{"formula": "tetragonal Ti₃FeAs₂", "sg": "P4̄m2, tetragonal", "xc": "DFT (r2SCAN)", "As 4p orbital occupancy per atom": 3.9, "EF-referenced center of mass of the occupied As 4p partial DOS [eV]": -4.58}
{"formula": "triclinic Sr₂CoPdO₆", "sg": "P1̄, triclinic", "xc": "r2SCAN+U", "Co 3d orbital occupancy per atom": 6.8, "occupied Co 3d band center relative to the valence band maximum [eV]": -4.29, "Pd 4d orbital occupancy per atom": 7.8, "occupied Pd 4d band center relative to the valence band maximum [eV]": -4.00, "O 2p orbital occupancy per atom": 5.0, "occupied O 2p band center relative to the valence band maximum [eV]": -2.59}
{"formula": "rhombohedral La₂Pd₆Al", "sg": "R3̄m, rhombohedral", "xc": "DFT (r2SCAN)", "La 5d orbital occupancy per atom": 2.0, "EF-referenced center of mass of the occupied La 5d partial DOS [eV]": -3.12, "La 4f orbital occupancy per atom": 0.2, "EF-referenced center of mass of the occupied La 4f partial DOS [eV]": -2.70, "Pd 4d orbital occupancy per atom": 9.3, "EF-referenced center of mass of the occupied Pd 4d partial DOS [eV]": -3.26}
{"formula": "orthorhombic SrNbO₂N", "sg": "Ima2, orthorhombic", "xc": "DFT (r2SCAN)", "Nb 4d orbital occupancy per atom": 2.7, "occupied Nb 4d band center relative to the valence band maximum [eV]": -4.31, "O 2p orbital occupancy per atom": 5.0, "occupied O 2p band center relative to the valence band maximum [eV]": -3.62, "N 2p orbital occupancy per atom": 4.2, "occupied N 2p band center relative to the valence band maximum [eV]": -2.45}
{"formula": "Ba3LaPt2O9", "sg": "C2/c", "xc": "DFT (r2SCAN)", "Ba 5p orbital occupancy per atom": 5.9, "EF-referenced center of mass of the occupied Ba 5p partial DOS [eV]": -11.69, "La 5d orbital occupancy per atom": 1.4, "EF-referenced center of mass of the occupied La 5d partial DOS [eV]": -3.14, "La 4f orbital occupancy per atom": 0.3, "EF-referenced center of mass of the occupied La 4f partial DOS [eV]": -2.04}
{"formula": "WO(AsO4)", "sg": "C2/c", "xc": "r2SCAN+U", "O 2p orbital occupancy per atom": 4.9, "occupied O 2p band center relative to the valence band maximum [eV]": -4.43}
{"formula": "SrPd2Si2", "sg": "P4/nmm", "xc": "DFT (r2SCAN)", "Pd 4d orbital occupancy per atom": 9.3, "EF-referenced center of mass of the occupied Pd 4d partial DOS [eV]": -3.91, "Si 3p orbital occupancy per atom": 3.0, "EF-referenced center of mass of the occupied Si 3p partial DOS [eV]": -3.12}
{"formula": "triclinic C₁₀H₈Cl₄CuN₂", "sg": "P1̄, triclinic", "xc": "r2SCAN+rVV10", "C 2p orbital occupancy per atom": 2.7, "occupied C 2p band center relative to the valence band maximum [eV]": -5.49, "Cl 3p orbital occupancy per atom": 5.3, "occupied Cl 3p band center relative to the valence band maximum [eV]": -2.46}
{"formula": "monoclinic Ga(NO₂)(NO₃)₄", "sg": "C2, monoclinic", "xc": "r2SCAN+rVV10", "O 2p orbital occupancy per atom": 4.3, "occupied O 2p band center relative to the valence band maximum [eV]": -3.63}
{"formula": "orthorhombic Fr₂PtS₂", "sg": "Immm, orthorhombic", "xc": "r2SCAN+rVV10", "Pt 5d orbital occupancy per atom": 8.7, "occupied Pt 5d band center relative to the valence band maximum [eV]": -2.81, "S 3p orbital occupancy per atom": 4.9, "occupied S 3p band center relative to the valence band maximum [eV]": -3.03}
{"formula": "C8H7N5O2", "sg": "P-1", "xc": "r2SCAN+rVV10", "N 2p orbital occupancy per atom": 2.8, "occupied N 2p band center relative to the valence band maximum [eV]": -4.48}
{"formula": "Y2NbB6", "sg": "P6/mmm", "xc": "DFT (r2SCAN)", "Y 4d orbital occupancy per atom": 2.1, "EF-referenced center of mass of the occupied Y 4d partial DOS [eV]": -3.37, "Nb 4d orbital occupancy per atom": 3.9, "EF-referenced center of mass of the occupied Nb 4d partial DOS [eV]": -2.73, "B 2p orbital occupancy per atom": 2.4, "EF-referenced center of mass of the occupied B 2p partial DOS [eV]": -3.81}